Calculated properties

According to PBE0-D3(BJ) on r²SCAN+rVV10 geometries, one N2 molecule in densified a-SiO2 (remark: not checked against measurements; the glass is a bond-switching model) has a median E_a for permeation (highest transition state on the easiest route through the glass vs. the free gas, n = 5 cells) of 2.14 eV and a diffusion energy barrier ΔE_diff (top of the easiest pathway through the glass, with the lowest-energy site as zero), median value for 5 cells of 2.03 eV.
According to r²SCAN-D4/SMD//B3LYP-D4, the wet-etch step in which aqueous F⁻ breaks the Ge-H bond of the germanium model cluster Ge(GeH3)F2-H (associative attack at 1 molar etchant, with 3 more water molecules included explicitly) (remark: this method missed its lab check; ωB97M-V's barriers for Ge and SiGe are far above those from measured etch rates) has a ΔG‡ at 25 °C (maximum rise in G from the reactants or any prior minimum) of 108.0 kJ mol⁻¹ and a base-10 logarithm of the per-bond Eyring rate in s⁻¹ at 25 °C and an etchant concentration of 1 mol L⁻¹ of -6.1.
According to r²SCAN with semicore states, an In atom (bonded to 6 O at 2.05 to 2.27 Å) in a-InGaZnO (In:Ga:Zn = 3:2:1) (defect-free, melt-quenched sample 1) (remark: such values missed their lab check, which had only other elements; a learned potential made the glass) has an indium-115 quadrupolar coupling C_Q of 224 MHz.
At the RPBE level, pseudomorphic Zn on Cu(111) (remark: the same calculation in r2SCAN+rVV10 missed its lab check on wetting) shows a differential formation energy per atom of monolayer 1, unstrained bulk metal reference (wetting if negative) of -0.29 eV, a per-atom energy of added monolayer 2 with the unstrained bulk metal as zero of -0.07 eV, a per-atom energy of added monolayer 3 with the unstrained bulk metal as zero of 0.05 eV, an excess surface energy of the monolayer-covered substrate over the bare substrate, bulk-metal reference of -0.78 J/m^2, a first-layer binding energy per atom with respect to isolated gas-phase atoms (positive if bound) of 1.03 eV and a subsurface burial energy of the first monolayer, per atom (negative if burial is favored) of 0.25 eV.
According to a collision-limit estimate on CCSD(T)//PBE0-D3(BJ), the gas-phase reaction ZnH(iPr) → ZnH + iPr (remark: not checked against measurements) has an upper-bound log10 k(p→∞) at 200 °C, with k in s⁻¹ of -12.7, an upper-bound log10 k(p→∞) at 300 °C, with k in s⁻¹ of -7.3 and an upper-bound log10 k(p→∞) at 400 °C, with k in s⁻¹ of -3.6.
At the r²SCAN with spin–orbit coupling level, B2 YTl (r2SCAN-relaxed structure) shows a ρ₀λ product (constant mean free path approximation) of 20.3 ×10⁻¹⁶ Ω m².
According to ωB97M-V//ωB97X-D3(BJ), the gas-phase dissociative ionization e⁻ + SnCl2(OtBu) → SnCl(OtBu) + Cl⁺ + 2 e⁻ (remark: not checked against measurements) has a minimum energy thermochemically required for the reaction at 0 K of 14.84 eV.
According to r²SCAN ΔSCF on r²SCAN+rVV10 geometries, an S atom (in CH3O3S, which has no bond to the surface; bonded to 3 O and C; accepting an H bond from O) of reacted MeSO3H (split into CH3O3S (with no bond to the surface) and H (on O)) on hydroxylated (0001) surface of α-Al2O3 with a bridging OH density of 15.3 nm⁻² (at a coverage of 0.73/nm²) (remark: not checked against measurements; other products may be lower) has a ΔBE(S 2p3/2) vs. S bonded to 3 O and C in CH3SO3H(g) of -2.49 eV, an initial-state part of the S 2p3/2 shift (relative to S bonded to 3 O and C in gaseous MeSO3H) of -1.43 eV and a final-state (screening) part of the S 2p3/2 shift (relative to S bonded to 3 O and C in gaseous MeSO3H) of -1.06 eV.
At the GGA-PBEsol level, interstitial C at the coherent interface of C54 TiSi2(001) with O-terminated α-quartz SiO2(0001) (one solute atom per 0.59 nm², matched at 1:1 surface cells, rotated by 0.1°, SiO2 strained by -2.9% and -3.4%, with a the shortest axis and c the longest) (remark: not checked against measurements; an idealized interface, with no sites tried inside the SiO2) shows a segregation energy at the most stable site, relative to an interstitial site in bulk TiSi2 (negative = favourable) of -1.71 eV.
According to CCSD(T)//ωB97X-D3(BJ), the gas-phase dissociative electron attachment e⁻ + AlHEt → AlH⁻ + C2H5 (remark: not checked against measurements) has a minimum energy thermochemically required for the reaction at 0 K of 1.48 eV.
At the r²SCAN level, an O atom (bonded to 3 Ga; 2.62 Å from the defect) at an O vacancy holding one H (charge +1; as H on metal; the missing O was bonded to 3 Ga; nearest metals Ga at 1.7 Å, Ga at 2.0 Å, Ga at 2.2 Å, Ga at 3.5 Å and Ga at 3.5 Å) in a-InGaZnO (In:Ga:Zn = 1:3:2) (remark: such values missed their lab check; a learned potential made the glass) shows a ¹⁷O quadrupole coupling constant (C_Q) of 4.66 MHz and a η_Q of 0.64.
At the B2GP-PLYP-D3(BJ)//ωB97X-D3(BJ) level, the gas-phase ion-pair dissociation e⁻ + TiHF3 → TiHF2⁺ + F⁻ + e⁻ (remark: not checked against measurements) shows a minimum energy thermochemically required for the reaction at 0 K of 11.57 eV.
According to GGA-PBEsol, wurtzite AlN with Ca on 16.7% of the cation sites and Hf on 16.7% of the cation sites ((0001) film at -2% biaxial strain, one quasi-random Al32Ca8Hf8N48 cell) (remark: the same calculation in HSE06 missed its lab check) has a computed band-gap energy (counting any defect levels) of 1.81 eV.
At the PBEsol on HSE06 geometries level, the model's 2 O atoms bonded to two Hf in the amorphous HfO2 in a stack of HfO2 on Si(001) (remark: atoms' shifts narrowly missed their lab check; one small model of the interface) shows a site-averaged O 1s XPS binding energy shift from the mean peak position inside the amorphous HfO2 (initial-state approximation) of -0.53 eV, a lowest value of the initial-state O 1s core-level shift (CLS) with the mean line inside the a-HfO2 layer taken as zero of -0.84 eV and a maximum O 1s binding-energy shift in the initial-state approximation, referenced to the mean in the amorphous HfO2 interior of -0.21 eV.
At the GGA-PBEsol level, P in place of Mo at the MoSi2(110) (tetragonal) / TiN(111) (Ti-terminated) coincidence interface (one solute atom per 0.71 nm², with TiN strained 0.9% and 0.6% to fit a 4:9 surface-cell match at 0.1° rotation) (remark: not checked against measurements; an idealized interface, with no sites tried inside the TiN) shows a minimum segregation energy over all sites, relative to a substitutional site in bulk MoSi2 (negative if bound) of -3.64 eV.
According to LDA on r²SCAN+rVV10 geometries, a vacuum-separated ZrO2 (001) slab containing 2 cation planes and constructed from the tetragonal structure (space group P42/nmc) (each surface loses 2 O per 26 Å² cell and gains 2 F per O lost, hkl referred to a 3.6 × 3.6 × 5.2 Å cell) (remark: not checked against measurements) has a parent-crystal ΔE vs. bulk monoclinic (P21/c) of 54.7 meV per cation.